First-principles data

SCAN predicts that BaPbSi2O6 (Amm2) (remark: doubtful) has a hole mass (harmonic mean over directions) of 1.061 m_e.
DFT (r2SCAN) gives Al4B4N5As3 (P3m1) a density of states within about 0.4 eV of the Fermi level of 0.115 states/eV per atom.
PBE+D3(BJ) predicts that hafnium titanium selenide (Hf2TiSe6) (R-3) (under uniaxial strain of +1.2% in the [11-20] direction) has a mean transverse strain of -0.236 %.
MACE-MPA-0 (machine-learned potential) predicts that NbCrCN (P3m1) has an elastic constant C44 of 119.4 GPa, a Poisson's ratio (Hill average) of 0.302, a longitudinal speed of sound in a polycrystal of 7.437 km/s, a transverse speed of sound in a polycrystal of 3.963 km/s and an elastic Debye temperature of 616.5 K.